DFT-r2SCAN run on V3Cr2Fe in P4/mmm finished: site moments (Cr) = 1.67 μB, site moments (Fe) = 2.21 μB
r²SCAN+rVV10 shifted to the HSE06 gap run on ErYCl3 in C2/m finished: refractive index at long wavelengths = 2.69, electronic permittivity = 7.24, refractive index at 589 nm = 2.23, birefringence at long wavelengths = 0.146, birefringence at 589 nm = 0.952, onset of direct absorption at 1 per μm = 1.38 eV
DFT-r2SCAN run on TbPtAl in Pnma finished: reflectance (450 nm) = 50 %, reflectance (550 nm) = 49 %, reflectance (633 nm) = 57 %, reflectance (650 nm) = 57 %
DFT-r2SCAN run on Au2AgSn in Fm-3m finished: reflectance (450 nm) = 72 %, reflectance (550 nm) = 74 %, reflectance (633 nm) = 70 %, reflectance (650 nm) = 70 %
DFT-r2SCAN run on PdPt in I41/amd finished: nearest neighbours (Pd–Pt) = 2.77 Å
DFT-r2SCAN run on TiNbInC in P-6m2 finished: field gradient Vzz (Ti) = 2.03 ×10²¹ V/m², field gradient's asymmetry (Ti) = 0.00, quadrupole coupling size (Ti) = 12.2 MHz, highest NQR line (Ti) = 2.60 MHz, field gradient Vzz (Nb) = 4.35 ×10²¹ V/m², field gradient's asymmetry (Nb) = 0.00
DFT-r2SCAN run on MgAu14Ga in P4/mmm finished: resistivity times mean free path along worst axis = 11.5 ×10⁻¹⁶ Ω m²
DFT-r2SCAN run on In2O(PO4) in P-1 finished: bulk modulus = 98 GPa
DFT-r2SCAN run on Cu6ZnSn in P-6m2 finished: states at the Fermi level = 0.31 per eV per atom
DFT-r2SCAN run on Au8Ga3 in Cmmm finished: mean Bader charge (Au) = -0.31 e, mean Bader charge (Ga) = 0.83 e
r²SCAN+rVV10 run on K3Ce3ThSe8 in R-3m finished: field gradient Vzz (K) = -1.01 ×10²¹ V/m², field gradient's asymmetry (K) = 0.21, quadrupole coupling size (K) = 1.47 MHz, highest NQR line (K) = 0.741 MHz, field gradient Vzz (Th) = 12.1 ×10²¹ V/m², field gradient's asymmetry (Th) = 0.00
DFT-r2SCAN run on HfNi4Si2 in P42/mnm finished: electrons per atom (filled shells, Hf 5d) = 3.2, band centre from the Fermi level (filled shells, Hf 5d) = -3.03 eV, electrons per atom (filled shells, Ni 3d) = 8.9, band centre from the Fermi level (filled shells, Ni 3d) = -2.31 eV, electrons per atom (filled shells, Si 3p) = 3.2, band centre from the Fermi level (filled shells, Si 3p) = -4.31 eV